Simulation summary

crystal; space group; functional; DOS within ~0.2 eV of EF [states/eV per atom]
orthorhombic NbRu2Ti; Pmma; PBE; 0.662
tetragonal AgGa2S4; I4/mmm; PBE+D3; 0.603